First-principles data

Compound	Symmetry	Case	Functional	Result
Ti-Sn compound Ti3Sn	Pm-3m, No. 221	-	DFT (PBEsol)	volume per atom 17.4 Å³/atom
ZrHf2Se (zirconium hafnium selenide)	Cmcm, No. 63	-	DFT (r2SCAN)	a 3.645 Å; cell length b 10.26 Å; cell parameter along the c axis 8.662 Å; volumetric mass density 10.81 g/cm³; mean nearest-neighbor separation 2.766 Å; average distance from Hf to its 10 nearest neighbors 3.025 Å
Ni2B (nickel boride)	I4/mcm, No. 140	-	DFT (LDA)	N(E) within ~0.4 eV of EF 0.644 states/eV per atom
MoBO4	I-4, No. 82	-	DFT (r2SCAN)	volume per atom 14.1 Å³/atom
Co2C (cobalt carbide)	Pnnm, No. 58	-	DFT (PBEsol)	N(E) within ~0.4 eV of EF 1.035 states/eV per atom
HfNiCuAl	P-3m1	-	DFT (PBEsol)	volume per atom 14.4 Å³/atom
CaCoAuSiGe	P-4m2	2 + 2 superlattice	PET-OMat-S (machine-learned potential)	formation enthalpy -0.40 eV atom⁻¹
ZrPtSi2 (zirconium platinum silicide)	Cmcm, No. 63	-	r2SCAN+SOC	theoretical electronic band gap 0.00 eV